Calculations on tantalum replacing silicon at the carbon core of the Lomer edge dislocation in C1 Si1 in F-43m, No. 216 (Burgers vector 1/2⟨110⟩, line along ⟨110⟩, glide plane (001), core structure: 5/7 ring, one defect per 12.3 Å of line) with r2SCAN meta-GGA (remark: this method missed its lab check in Si; the crystal between the cell's cores is strongly sheared) yield a defect–dislocation binding energy at EF = EV + 0.34 eV, positive for attraction of 1.33 eV and a defect–dislocation binding energy at EF = EV + 1.66 eV, positive for attraction of 1.45 eV.

Calculations on Rh substituting for Si at an undissociated 60° dislocation in Si in Fd-3m, No. 227 (Burgers vector 1/2⟨110⟩, line along ⟨110⟩, glide plane (111), core structure: glide set, with a 5/7 ring and its core atoms paired along the line, one defect per 15.4 Å of line) with r2SCAN meta-GGA (remark: this method missed its lab check) yield a defect–dislocation binding energy at EF = EV + 0.21 eV, positive for attraction of 0.89 eV and a defect–dislocation binding energy at EF = EV + 0.34 eV, positive for attraction of 1.04 eV.

With r2SCAN meta-GGA, we obtain for Al-site Y at an a-type TED in Al1 N1 in P63mc, No. 186 (Burgers vector 1/3⟨11-20⟩, line along [0001], glide plane (1-100), core structure: 4 ring, one defect per 10.0 Å of line) (remark: this method missed its lab check in Si; the clean core has a lower form, which was corrected for) a binding energy to the dislocation in charge state 0 (positive = attractive) of 3.62 eV.

Calculations on As on the Ga sublattice at the As-terminated core of the Frank partial dislocation of vacancy character in As1 Ga1 in F-43m, No. 216 (Burgers vector 1/3⟨111⟩, line along ⟨110⟩, fault plane (111), lowest core structure found, one defect per 16.0 Å of line) with HSE06 on r²SCAN geometries (remark: the same calculation in r2SCAN missed its lab check in Si; the clean core has a lower form, which was corrected for) yield a defect–dislocation binding energy at EF = EV + 0.26 eV, positive for attraction of 0.76 eV and a defect–dislocation binding energy at EF = EV + 1.22 eV, positive for attraction of 1.67 eV.

With r2SCAN meta-GGA, we obtain for interstitial H at the core of the pure-edge Lomer dislocation with In core atoms in In1 P1 in F-43m, No. 216 (Burgers vector 1/2⟨110⟩, line along ⟨110⟩, glide plane (001), core structure: 5/7 ring, one defect per 16.7 Å of line) (remark: this method missed its lab check in Si; includes the potential of a charged line, which depends on the cell; the crystal between the cell's cores is strongly sheared) a binding energy to the dislocation in charge state +1 (positive = attractive) of 1.19 eV.

With r2SCAN meta-GGA, we obtain for Ti on Ga's site at the perfect basal screw dislocation in GaN in P63mc (Burgers vector 1/3⟨11-20⟩, line along ⟨11-20⟩, core structure: shuffle set, in the middle of a six-membered ring, one defect per 12.7 Å of line) (remark: this method missed its lab check in Si) a binding energy to the dislocation in charge state +1 (positive = attractive) of 0.57 eV.